Calculated properties

Compound	Symmetry	Theory	Electronic dielectric permittivity ε$_{el}$ (r2SCAN meta-GGA)
Ba$_2$SeO$_5$	I4mm	r2SCAN	3.18
NaTl$_2$GaF$_6$	Fm-3m	r2SCAN	2.89
Ag$_2$ZnTeI$_2$	Pmn2$_1$	r2SCAN	5.70
TeO3	R-3c	r2SCAN	4.53
Pb5Bi2O4F8	Imm2	r2SCAN	4.40
RbSrBiO$_3$	P-3m1	r2SCAN	3.56
RbAg$_2$PO$_4$	I-42m	r2SCAN	3.36
Na2PdCl4	C2/m	r2SCAN	3.05
BTON	P4mm	r2SCAN	5.40
RbLiCdO2	C2/m	r2SCAN	3.53
Na2ZnGeO4	Pc	r2SCAN	2.88
NaLaTa$_2$O$_7$	I-4m2	r2SCAN	3.76